Computed values

## NbW3S3Se5 in Pm, neutral Se vacancy (site 4 of 5), 24-atom cell, from the pure elements
optB88-vdW results
remark: doubtful: it includes the strain energy of another functional's geometry
formation energy E<sub>f</sub>: 2.50 eV

## tetragonal CrFe<sub>2</sub>Pt<sub>9</sub> in P4/mmm
PBEsol results
D(E) averaged from about 0.4 eV below to about 0.4 eV above E<sub>F</sub>: 1.128 states/eV per atom
DOS spin polarization near E<sub>F</sub>: -8.95 %
max. atomic spin moment m<sub>s</sub>: 3.319 μ_B